With isotropic Eliashberg theory in PBEsol, we obtain for NaRa in Pm-3m a superconducting temperature by isotropic Eliashberg theory of 0.0 K.
Calculations on BaIn in Cmcm with isotropic Eliashberg theory in PBEsol yield a superconducting temperature by isotropic Eliashberg theory of 0.0 K.
Calculations on SrHg2 in Imma with isotropic Eliashberg theory in PBEsol yield a superconducting temperature by isotropic Eliashberg theory of 0.5 K.
With isotropic Eliashberg theory in PBEsol, we obtain for TaNb2Sn in P4_2/mmc a superconducting temperature by isotropic Eliashberg theory of 13.9 K. Experimentally, TaNb2Sn (Pm-3n) has a superconducting temperature of 16.4 K.
With isotropic Eliashberg theory in PBEsol, we obtain for SrPdP in P63/mmc a superconducting temperature by isotropic Eliashberg theory of 1.0 K.
Calculations on L12 AgAu3 in Pm-3m with isotropic Eliashberg theory in PBEsol yield a superconducting temperature by isotropic Eliashberg theory of 0.0 K.
With isotropic Eliashberg theory in PBEsol, we obtain for ScRhBi in F-43m a superconducting temperature by isotropic Eliashberg theory of 0.5 K.
Calculations on Li3Ge in Fm-3m with isotropic Eliashberg theory in PBEsol yield a superconducting temperature by isotropic Eliashberg theory of 0.7 K.
With isotropic Eliashberg theory in PBEsol, we obtain for LiCaAl4 in R-3m a superconducting temperature by isotropic Eliashberg theory of 2.2 K.
Calculations on ScAlC in Cmcm with isotropic Eliashberg theory in PBEsol yield a superconducting temperature by isotropic Eliashberg theory of 0.0 K.
With isotropic Eliashberg theory in PBEsol, we obtain for ZrAs in Fm-3m a superconducting temperature by isotropic Eliashberg theory of 5.3 K.
With isotropic Eliashberg theory in PBEsol, we obtain for NaRa7Pt in I4mm a superconducting temperature by isotropic Eliashberg theory of 0.0 K.